Computed values

interface of cadmium selenide with Al0.6875Ga0.3125P0.125Sb0.875 grown on GaSb(110) | HSE06 with spin–orbit coupling | valence band offset of CdSe with respect to Al0.6875Ga0.3125P0.125Sb0.875: -1.233 eV | calculated E_g(CdSe): 1.389 eV | calculated E_g(Al0.6875Ga0.3125P0.125Sb0.875): 1.313 eV
interface of germanium with Hg0.0625Zn0.5Cd0.4375S grown on Ge(110) | HSE06 with spin–orbit coupling | valence band offset of Ge with respect to Hg0.0625Zn0.5Cd0.4375S: 1.923 eV | calculated E_g(Ge): 0.716 eV | calculated E_g(Hg0.0625Zn0.5Cd0.4375S): 2.388 eV
interface of β-(Al0.125Ga0.875)2O3 with β-Al0.75In0.25GaO3 grown on β-Ga2O3(001) | a dielectric-dependent hybrid with spin–orbit coupling (remark: this method failed a lab check: barrier for holes) | valence band offset of β-(Al0.125Ga0.875)2O3 with respect to β-Al0.75In0.25GaO3: 0.010 eV
β-Al1.5In0.25Ga0.25O3/β-Al0.75In0.5Ga0.75O3 on β-Al1.5In0.5O3(001) | a dielectric-dependent hybrid with spin–orbit coupling (remark: this method failed a lab check: barrier for holes) | valence band offset of β-Al1.5In0.25Ga0.25O3 with respect to β-Al0.75In0.5Ga0.75O3: -0.402 eV
PbZr0.25Sn0.75O3/SrHf0.75Sn0.25O3 on KTaO3(001) | a dielectric-dependent hybrid with spin–orbit coupling | valence band offset of PbZr0.25Sn0.75O3 with respect to SrHf0.75Sn0.25O3: 1.091 eV | calculated E_g(PbZr0.25Sn0.75O3): 3.321 eV | calculated E_g(SrHf0.75Sn0.25O3): 6.822 eV
interface of SrZr0.75Ti0.25O3 with Ba0.5Pb0.5Zr0.5Ti0.5O3 grown on SrZr0.75Ti0.25O3(001) | a dielectric-dependent hybrid with spin–orbit coupling | valence band offset of SrZr0.75Ti0.25O3 with respect to Ba0.5Pb0.5Zr0.5Ti0.5O3: -0.799 eV | calculated E_g(SrZr0.75Ti0.25O3): 4.709 eV | calculated E_g(Ba0.5Pb0.5Zr0.5Ti0.5O3): 3.462 eV
interface of AlGaN (Al content 43.75%) with gallium nitride grown on GaN(10−10) | HSE06 with spin–orbit coupling (remark: this method failed a lab check: barrier for holes) | valence band offset of Al0.4375Ga0.5625N with respect to GaN: -0.261 eV
interface of germanium with Zn0.0625Mg0.9375S0.8125Se0.1875 grown on GaAs(110) | HSE06 with spin–orbit coupling | valence band offset of Ge with respect to Zn0.0625Mg0.9375S0.8125Se0.1875: 2.926 eV | calculated E_g(Ge): 0.711 eV | calculated E_g(Zn0.0625Mg0.9375S0.8125Se0.1875): 4.054 eV
interface of potassium niobate with K0.5Ag0.5Ta0.25Sb0.75O3 grown on K0.5Ag0.5Ta0.25Sb0.75O3(001) | a dielectric-dependent hybrid with spin–orbit coupling | valence band offset of KNbO3 with respect to K0.5Ag0.5Ta0.25Sb0.75O3: -0.075 eV | calculated E_g(KNbO3): 2.954 eV | calculated E_g(K0.5Ag0.5Ta0.25Sb0.75O3): 2.792 eV
KNbO3/YScO3 on SrTiO3(001) | a dielectric-dependent hybrid with spin–orbit coupling | valence band offset of KNbO3 with respect to YScO3: 0.071 eV | calculated E_g(KNbO3): 2.983 eV | calculated E_g(YScO3): 6.835 eV
interface of β-Al0.5In0.25Ga1.25O3 with β-(Al0.25Ga0.75)2O3 grown on β-(Al0.25Ga0.75)2O3(−201) | a dielectric-dependent hybrid with spin–orbit coupling (remark: this method failed a lab check: barrier for holes) | valence band offset of β-Al0.5In0.25Ga1.25O3 with respect to β-(Al0.25Ga0.75)2O3: 0.233 eV
CdS0.9375Te0.0625/In0.3125Ga0.6875As0.9375Sb0.0625 on InP(110) | HSE06 with spin–orbit coupling | valence band offset of CdS0.9375Te0.0625 with respect to In0.3125Ga0.6875As0.9375Sb0.0625: -1.217 eV | calculated E_g(CdS0.9375Te0.0625): 1.797 eV | calculated E_g(In0.3125Ga0.6875As0.9375Sb0.0625): 0.516 eV
interface of SrZr0.75Ti0.25O3 with lead hafnate grown on LaInO3(001) | a dielectric-dependent hybrid with spin–orbit coupling | valence band offset of SrZr0.75Ti0.25O3 with respect to PbHfO3: -0.913 eV | calculated E_g(SrZr0.75Ti0.25O3): 4.617 eV | calculated E_g(PbHfO3): 3.333 eV
interface of potassium tantalate with strontium titanate grown on KTaO3(001) | a dielectric-dependent hybrid with spin–orbit coupling | valence band offset of KTaO3 with respect to SrTiO3: -0.402 eV | calculated E_g(KTaO3): 3.775 eV | calculated E_g(SrTiO3): 3.371 eV
β-Al0.5Ga1.5O3/β-Al1.5In0.5O3 on β-Ga2O3(−201) | a dielectric-dependent hybrid with spin–orbit coupling (remark: this method failed a lab check: barrier for holes) | valence band offset of β-Al0.5Ga1.5O3 with respect to β-Al1.5In0.5O3: 0.066 eV
interface of β-Ga2O3 with β-(Al0.125Ga0.875)2O3 grown on β-(Al0.125Ga0.875)2O3(−201) | a dielectric-dependent hybrid with spin–orbit coupling (remark: this method failed a lab check: barrier for holes) | valence band offset of β-Ga2O3 with respect to β-(Al0.125Ga0.875)2O3: -0.004 eV
interface of CdSTe (Te content 25%) with AlAsSb (Sb content 81.25%) grown on AlAs0.1875Sb0.8125(110) | HSE06 with spin–orbit coupling | valence band offset of CdS0.75Te0.25 with respect to AlAs0.1875Sb0.8125: -1.009 eV | calculated E_g(CdS0.75Te0.25): 1.394 eV | calculated E_g(AlAs0.1875Sb0.8125): 1.495 eV
interface of β-(In0.125Ga0.875)2O3 with β-(Al0.125Ga0.875)2O3 grown on β-(In0.125Ga0.875)2O3(−201) | a dielectric-dependent hybrid with spin–orbit coupling (remark: this method failed a lab check: barrier for holes) | valence band offset of β-(In0.125Ga0.875)2O3 with respect to β-(Al0.125Ga0.875)2O3: 0.071 eV
interface of CdSTe (Te content 56.25%) with InAsSb (Sb content 75%) grown on In0.5Ga0.5Sb(110) | HSE06 with spin–orbit coupling (remark: a layer has next to no gap) | valence band offset of CdS0.4375Te0.5625 with respect to InAs0.25Sb0.75: -0.975 eV | calculated E_g(CdS0.4375Te0.5625): 1.172 eV | calculated E_g(InAs0.25Sb0.75): 0.044 eV
β-Al0.75In0.5Ga0.75O3/β-In0.25Ga1.75O3 on β-Ga2O3(001) | a dielectric-dependent hybrid with spin–orbit coupling (remark: this method failed a lab check: barrier for holes) | valence band offset of β-Al0.75In0.5Ga0.75O3 with respect to β-In0.25Ga1.75O3: 0.102 eV
interface of silver tantalate with Ba0.5Sr0.5GeO3 grown on AgTa0.25Sb0.75O3(001) | a dielectric-dependent hybrid with spin–orbit coupling | valence band offset of AgTaO3 with respect to Ba0.5Sr0.5GeO3: 0.269 eV | calculated E_g(AgTaO3): 3.288 eV | calculated E_g(Ba0.5Sr0.5GeO3): 1.391 eV
interface of LaAl0.25Sc0.75O3 with La0.5Y0.5Al0.25Lu0.75O3 grown on Ba0.5Ca0.5SnO3(001) | a dielectric-dependent hybrid with spin–orbit coupling | valence band offset of LaAl0.25Sc0.75O3 with respect to La0.5Y0.5Al0.25Lu0.75O3: -0.689 eV | calculated E_g(LaAl0.25Sc0.75O3): 6.235 eV | calculated E_g(La0.5Y0.5Al0.25Lu0.75O3): 6.282 eV
interface of AlGaN (Al content 75%) with AlGaN (Al content 62.5%) grown on AlN(0001) | HSE06 with spin–orbit coupling (remark: this method failed a lab check: barrier for holes) | valence band offset of Al0.75Ga0.25N with respect to Al0.625Ga0.375N: -0.165 eV
interface of In0.4375Ga0.5625P0.3125Sb0.6875 with indium phosphide grown on InP(001) | HSE06 with spin–orbit coupling | valence band offset of In0.4375Ga0.5625P0.3125Sb0.6875 with respect to InP: 1.100 eV | calculated E_g(InP): 1.384 eV
interface of Ba0.5Pb0.5Sn0.75Ti0.25O3 with bismuth scandate grown on SrSnO3(001) | a dielectric-dependent hybrid with spin–orbit coupling | valence band offset of Ba0.5Pb0.5Sn0.75Ti0.25O3 with respect to BiScO3: -0.506 eV | calculated E_g(Ba0.5Pb0.5Sn0.75Ti0.25O3): 3.956 eV | calculated E_g(BiScO3): 3.468 eV
interface of Sr0.5Pb0.5TiO3 with sodium tantalate grown on KTaO3(001) | a dielectric-dependent hybrid with spin–orbit coupling | valence band offset of Sr0.5Pb0.5TiO3 with respect to NaTaO3: 1.076 eV | calculated E_g(Sr0.5Pb0.5TiO3): 2.618 eV | calculated E_g(NaTaO3): 4.064 eV
β-Al0.5Ga1.5O3/β-Al1.25In0.25Ga0.5O3 on β-Ga2O3(−201) | a dielectric-dependent hybrid with spin–orbit coupling (remark: this method failed a lab check: barrier for holes) | valence band offset of β-Al0.5Ga1.5O3 with respect to β-Al1.25In0.25Ga0.5O3: 0.106 eV
interface of calcium zirconate with PbHf0.75Ge0.25O3 grown on BiScO3(001) | a dielectric-dependent hybrid with spin–orbit coupling | valence band offset of CaZrO3 with respect to PbHf0.75Ge0.25O3: -1.074 eV | calculated E_g(CaZrO3): 6.129 eV | calculated E_g(PbHf0.75Ge0.25O3): 3.187 eV
SrHfO3/Sr0.5Pb0.5Zr0.25Ti0.75O3 on KNbO3(001) | a dielectric-dependent hybrid with spin–orbit coupling | valence band offset of SrHfO3 with respect to Sr0.5Pb0.5Zr0.25Ti0.75O3: -1.371 eV | calculated E_g(SrHfO3): 6.318 eV | calculated E_g(Sr0.5Pb0.5Zr0.25Ti0.75O3): 2.648 eV
interface of La0.5Bi0.5Sc0.5Y0.5O3 with bismuth scandate grown on La0.5Bi0.5Sc0.5Y0.5O3(001) | a dielectric-dependent hybrid with spin–orbit coupling | valence band offset of La0.5Bi0.5Sc0.5Y0.5O3 with respect to BiScO3: -0.049 eV | calculated E_g(La0.5Bi0.5Sc0.5Y0.5O3): 3.991 eV | calculated E_g(BiScO3): 3.421 eV
Al0.4375Ga0.5625N/Al0.1875Ga0.8125N on GaN(0001) | HSE06 with spin–orbit coupling (remark: this method failed a lab check: barrier for holes) | valence band offset of Al0.4375Ga0.5625N with respect to Al0.1875Ga0.8125N: -0.142 eV
interface of β-(Al0.375Ga0.625)2O3 with β-Al0.75In0.25GaO3 grown on β-Ga2O3(001) | a dielectric-dependent hybrid with spin–orbit coupling (remark: this method failed a lab check: barrier for holes) | valence band offset of β-(Al0.375Ga0.625)2O3 with respect to β-Al0.75In0.25GaO3: -0.010 eV